First-principles data

the reaction Ru(CH3)Cl(CO)3* → RuCl(CO)3* + CH3* on Al-terminated RuAl(100); harmonic transition-state theory on r²SCAN+rVV10//rev-vdW-DF2 (remark: the same calculation in rev-vdW-DF2 missed its lab check on barriers; no saddle, as the path falls straight to the products); log10(kf/s⁻¹) at 200 °C 9.7; log10(kf/s⁻¹) at 300 °C 10.3; log10(kf/s⁻¹) at 400 °C 10.7; log10 of the reverse rate constant in s⁻¹ at 300 °C, per site at unit coverages 1.9
the reaction MoO2Br2* → MoO2Br* + Br* on Mo(110) precovered with 23.2 B per nm², 1.12 nm² cell; harmonic transition-state theory on optB88-vdW//rev-vdW-DF2 (remark: the same calculation in rev-vdW-DF2 missed its lab check on clean surfaces' barriers; may be too fast, as any rise to the separated fragments isn't counted); log10(kf/s⁻¹) at 200 °C 9.1; log10(kf/s⁻¹) at 300 °C 9.7; log10(kf/s⁻¹) at 400 °C 10.1; log10 of the reaction probability per gas-surface collision at 300 °C -1.9
the reaction CH3CHC* → CH3CC* + H* on Al/Co-terminated CoAl(110); harmonic transition-state theory on rev-vdW-DF2 (remark: this method missed its lab check on barriers); log10(kf/s⁻¹) at 200 °C 6.9; log10(kf/s⁻¹) at 300 °C 8.1; log10(kf/s⁻¹) at 400 °C 9.0; log10 of the reverse rate constant in s⁻¹ at 300 °C, per site at unit coverages 4.8
the reaction HF* → F* + H* on Ru/Si-terminated CsCl-type RuSi(110); harmonic transition-state theory on r²SCAN+rVV10//rev-vdW-DF2 (remark: the same calculation in rev-vdW-DF2 missed its lab check on barriers); log10(kf/s⁻¹) at 200 °C 5.4; log10(kf/s⁻¹) at 300 °C 6.3; log10(kf/s⁻¹) at 400 °C 7.0; log10 of the reverse rate constant in s⁻¹ at 300 °C, per site at unit coverages -0.5; log10 of the reaction probability per gas-surface collision at 300 °C -5.4